Calculated properties

EtCp(ads) + O(ads) → cyclo[C(CH2CH2)CHCHCHCH](ads) + OH(ads) on Ir(100) | r²SCAN+rVV10//rev-vdW-DF2 (remark: the same calculation in rev-vdW-DF2 missed its lab check) | activation barrier from the separately adsorbed reactants: 0.86 eV
Ga2O3 (space group R-3c), corundum-type structure, in tension along [2-1-10], other stresses relaxed | RPBE (remark: the same calculation in r2SCAN missed its lab check; in r2SCAN an instability sets in before the peak) | ideal tensile strength (first peak of the true stress): 17.6 GPa
a-SiC:H with 42 at.% H (modeled as Si40C44H60), reaction Si-Si + H2S → Si-SH + H-Si of one molecule with one Si-Si bond, at one 2.4 Å bond picked for a low transition state, with the attacked Si bonded to 3 C and 1 Si, and the leaving Si to 3 C and 1 Si at angles of 96°, 101° and 118° to the bond | PBE0-D3(BJ) on r²SCAN+rVV10 geometries (remark: barely checked against measurements; the glass is a bond-switching model; other bonds change too; probably about 0.2 eV too low, to judge by coupled cluster on molecules) | transition-state energy (relative to the free gas and the empty glass): 0.91 eV | activation barrier (from the molecule's lowest state beside the bond): 1.27 eV
a 3-atom Mn cluster on monolayer MoTe2, lowest heaped or upright form | r²SCAN+rVV10 (remark: an atom lies within the surface) | shortest Mn-Mn distance within the cluster: 2.10 Å | shortest distance to a surface Te atom: 2.40 Å | net Bader charge on the cluster: 1.02 e | net Hirshfeld spin moment on the cluster: 3.7 μB | adhesion energy against the free cluster frozen in this shape (positive if bound): 2.88 eV
CoSi2 film grown by thermal ALD from successive CoCl2, SiCl4 and H2 exposures, in that order, on Co/Si-terminated CoSi2(110), doses: 10 Pa for 2 s then 100 Pa for 10 s then 100 Pa for 10 s, with 5 s purges | a mean-field microkinetic model on optB88-vdW//rev-vdW-DF2 (worse than guessing on published processes) (remark: this model missed its lab check; growth may be false or begin too cold, as the functionals may put it too far downhill; growth from the precursor alone may be false; some by-products' volatility is assumed; self-limited growth, off the film's composition) | net Co growth per cycle (100 °C): 2.4 atoms/nm² | net Si growth per cycle (100 °C): 0.00 atoms/nm² | net Co growth per cycle (200 °C): 1.1 atoms/nm² | net Si growth per cycle (200 °C): 0.00 atoms/nm²
the reaction SiH2I2* → SiHI2* + H* on Ni-terminated δ-Ni2Si(100) (axes b < a < c) precovered with 5.7 I per nm², 1.05 nm² cell | harmonic transition-state theory on rev-vdW-DF2 (remark: this method missed its lab check on clean surfaces' barriers) | log10 of the backward rate constant in s⁻¹ (300 °C, per site at unit coverages): 7.9 | log10 of the reaction probability per collision from the gas (300 °C, if the layer doesn't block it): 0.0
wurtzite AlN (space group P6_3mc), magnesium–hydrogen defect pair (Mg_Al–H_i), charge +1, spin 1/2, about Cs symmetry, nucleus: Al with 4 N at 1.87 to 1.91 Å, 1.91 Å from the atom with the most spin | DD-PBE0 on HSE06 geometries (remark: the isotropic part lacks core polarization) | isotropic ²⁷Al hyperfine coupling a: -27.5 MHz | axial ²⁷Al hyperfine coupling b (A∥ = a + 2b): 1.71 MHz
amorphous ternary oxide containing gallium and zinc in a mole ratio of 5 to 1, O atom (bonded to 3 Ga; 2.53 Å from the defect) at an O vacancy with one H 2.9 Å away (charge -1; as H on metal; the missing O was bonded to 3 Ga; the metals nearest to the vacant site are Ga at 1.5 Å, Ga at 1.6 Å, Ga at 2.1 Å, Ga at 3.1 Å and Ga at 3.5 Å) | LAK on r²SCAN geometries (remark: such values missed their lab check; a learned potential made the glass; metals trap two of the electrons) | quadrupole coupling C_Q of ¹⁷O: 4.85 MHz
fluorinated m-HfO2(001) with 7.6 bridging F/nm², Ge atom (bonded to 4 H) of intact adsorbed GeH4, coverage 0.95 per nm² | PBEsol ΔSCF on r²SCAN+rVV10 geometries (remark: its lab check passed, but had no case like this; one of several forms of this termination; the surface is metastable, as it has a lower form; a 3p hole stands in for the 3d one) | core-level Ge 3d5/2 binding energy (from the vacuum level of the adsorbate-free surface, calibrated to one measured line): 36.51 eV
regular Ge-O bond near the GeO2/Ge(001) interface, 1.4 Å into the amorphous GeO2 from interface 1, total charge 0, reaction: Ge-O + H2 → Ge-H + H-O | r²SCAN + transition-state theory with a kT/h prefactor (remark: one path at one site in one model; may include a change elsewhere in the stack; not checked against measurements) | log10 of the zero-point-corrected forward rate per second (at 125 °C): -6.5 | log10 of the zero-point-corrected forward rate per second (at 400 °C): 1.7 | log10 of the zero-point-corrected reverse rate per second (at 125 °C): -6.7 | log10 of the zero-point-corrected reverse rate per second (at 400 °C): 1.5
amorphous In-Ga-Zn-O (In:Ga:Zn = 1:4:1), O atom (bonded to 2 Ga and 1 Zn at 1.84 to 1.96 Å), defect-free, quenched sample 7 | r²SCAN with semicore states (remark: such values missed their lab check; a learned potential made the glass; the sign means little, as η is near 1) | quadrupole coupling C_Q of ¹⁷O: -3.51 MHz
H-adsorbed GaAs(110) (θ = 17.7 H/nm², initially adsorbate-free surface), removal of one surface atom as AsH3(g), 1.35 nm² cell | r²SCAN+rVV10 (remark: not checked against measurements; a rebuilt layer, which a real surface needn't reach; an upper bound) | removal energy (at the easiest site found, with any ligands taken from the surface): 0.23 eV